Simulation summary

Compound & System & Functional & Remark & Core-level Si 2p3/2 binding energy (from the vacuum level of the adsorbate-free surface, calibrated to one measured line) [eV] & Core-level Si 2p3/2 binding-energy shift (relative to the substrate's own line) [eV] & Initial-state part of the Si 2p3/2 shift (relative to the substrate's own line) [eV] & Final-state (screening) part of the Si 2p3/2 shift (relative to the substrate's own line) [eV] \\
\hline
Si(100)-(2×1), with one NH2 and one H on each dimer, and every NH2 on the same side of the row & surface Si atom (bonded to H and 2 Si, and to F of the adsorbate; 1.6 Å below the adsorbate-free surface's top heavy atom) beside reacted F2 (split into 2 × F (on Si)), coverage 0.85 per nm² & r2SCAN ΔSCF on r2SCAN+rVV10 geometries & other products may be lower & 104.70 & 1.45 & 0.80 & 0.65 \\